Computed values

Task: estimate the RPBE//rev-vdW-DF2 result for CHCHCCHCHCO adsorbed on Rh(100) (remark: the same calculation in rev-vdW-DF2 missed its lab check).
Answer: formation energy taking CH4(g), H2O(g) and H2(g) as reference states 7.64 eV

Task: estimate the optB88-vdW//rev-vdW-DF2 result for CHCCHCCH* on Ir(100) (remark: the same calculation in rev-vdW-DF2 missed its lab check).
Answer: formation energy ΔE_f with respect to gaseous CH4 and H2 4.34 eV

Q: What does rev-vdW-DF2 give for CH2OH adsorbed on Ru(0001) precovered with 1.3 cod per nm² (1.59 nm² cell, cod: 1,5-cyclooctadiene) (remark: this method missed its lab check on clean surfaces)?
A: The formation energy taking CH4(g), H2O(g) and H2(g) as reference states is 0.89 eV.